With HSE06 on r2SCAN geometries, we obtain for an O atom (bonded to 3 In at 2.07 to 2.20 Å) in amorphous In-Ga-Zn oxide (In:Ga:Zn = 2:1:2) (defect-free, quenched sample 1) (remark: such values missed their lab check; a learned potential made the glass) a NQCC C_Q for ¹⁷O of 4.56 MHz.
Calculations on the etch step (*Si)SiCl3 → *SiCl + SiCl2(g) (SiCl2 leaving; once the site has reacted with 2 Cl2; Ge in place of one of the site's Si neighbours) on Si(100)(2×1)-Cl, one Cl atop each dimer atom (1.18 nm² cell) with r2SCAN+rVV10 (remark: includes the strain of a crowded layer) yield a r(Si-Cl) at the TS, bond formed of 2.21 Å, a r(Si-Cl) at the TS, bond broken of 3.08 Å, a Si-Si distance at the transition state, a bond that the reaction breaks of 2.83 Å and a lower bound on ν‡, the imaginary frequency at the saddle point of 60 cm-1.
With DD-PBE0, we obtain for Cl_O in a-InGaZnO₄ (at an O site originally bonded to Ga at 1.90 Å, Zn at 2.13 Å, In at 2.18 Å, In at 2.25 Å, Fermi level at the conduction band minimum, against ½Cl2 and ½O2) (remark: a learned potential made the glass; not checked against measurements; one site in one model; includes a lasting rearrangement of the glass) a formation energy at charge +1 of 2.00 eV.
With PBEsol + transition-state theory with r2SCAN vibrations, we obtain for RhSi in Pnma, #62 (0.2 at.% excess Rh) (remark: the same calculation in r2SCAN missed its lab check on diffusion in compounds; a lower path may exist) an activation energy for net-transport (non-tracer) diffusion of whole formula units along the b axis at 300 °C of 1.62 eV, a log10 of the mass-transport (not tracer) diffusion coefficient of whole formula units in cm²/s at 100 °C along the b axis of -26.3, a log10 of the mass-transport (not tracer) diffusion coefficient of whole formula units in cm²/s at 300 °C along the b axis of -18.6 and a log10 of the mass-transport (not tracer) diffusion coefficient of whole formula units in cm²/s at 400 °C along the b axis of -16.5.